DFT results

cubic BaNiGa (space group #198) by r²SCAN -> Ni NQCC (absolute value) 13.4 MHz, max. NQR freq. (Ni) 6.71 MHz, V<sub>zz</sub> at the Ga nucleus 9.99 ×10²¹ V/m², Ga quadrupolar asymmetry parameter η<sub>Q</sub> 0.00, Ga NQCC (absolute value) 41.3 MHz, max. NQR freq. (Ga) 20.6 MHz
C11H10MoNO4Pt (space group P-1) by HSE -> calculated E<sub>g</sub> 2.44 eV
hexagonal Y<sub>4</sub>InSnN<sub>2</sub> (space group #187) by r²SCAN -> total DOS at the Fermi energy calculated with SOC 0.43 per eV per atom
TiPd12Al3 (space group P4/mmm) by r²SCAN -> average interband ε₂ between 800 and 2500 nm 38
monoclinic GdCrCl<sub>6</sub> (space group #5) by r2SCAN+U+rVV10 -> conduction-band effective mass at 6° from [101] 1.9 mₑ, electron effective mass along the b axis 7.2 mₑ, conduction-band effective mass at 4° from [10−1] 36 mₑ
cubic cesium bismuthide (space group #225) by r2SCAN+rVV10 shifted to the HSE06 gap -> zero-frequency electronic refractive index 2.82, high-frequency dielectric constant 7.93, refractive index n (λ = 589 nm) 3.50, optical absorption edge at 1 μm⁻¹ (direct transitions only) 1.43 eV, calculated absorption edge offset above E<sub>g</sub> 0.47 eV, optical absorption edge at 10 μm⁻¹ (direct transitions only) 1.76 eV
tetragonal BaAu<sub>2</sub>Zn<sub>2</sub> (space group #139) by r²SCAN -> stiffness coefficient c<sub>11</sub> 87.8 GPa, stiffness coefficient c<sub>12</sub> 42.5 GPa, stiffness coefficient c<sub>13</sub> 57.5 GPa, stiffness coefficient c<sub>33</sub> 73.3 GPa, stiffness coefficient c<sub>44</sub> 21.9 GPa, stiffness coefficient c<sub>66</sub> 7.9 GPa
tetragonal Ca<sub>2</sub>Ir<sub>4</sub>InGe<sub>3</sub> (space group #115) by r²SCAN -> stiffness coefficient c<sub>11</sub> 189 GPa, stiffness coefficient c<sub>12</sub> 106 GPa, stiffness coefficient c<sub>13</sub> 120 GPa, stiffness coefficient c<sub>33</sub> 208 GPa, stiffness coefficient c<sub>44</sub> 38.8 GPa, stiffness coefficient c<sub>66</sub> 65.1 GPa
hexagonal Hf<sub>3</sub>Ti<sub>2</sub>Ge<sub>3</sub> (space group #193) by r²SCAN -> mean Hf Bader volume 16.8 Å^3, mean Ti Bader volume 11.2 Å^3, mean Ge Bader volume 22.7 Å^3
tetragonal ZrMn<sub>3</sub>Pt<sub>12</sub> (space group #123) by r²SCAN -> spontaneous magnetization 0.66 T, DOS spin polarization at E<sub>F</sub> 16 %
orthorhombic KGd(CO<sub>3</sub>)F<sub>2</sub> (space group #70) by r²SCAN -> heat of formation -2.93 eV/atom
hexagonal CaPd<sub>2</sub>B (space group #180) by r²SCAN -> heat of formation -0.57 eV/atom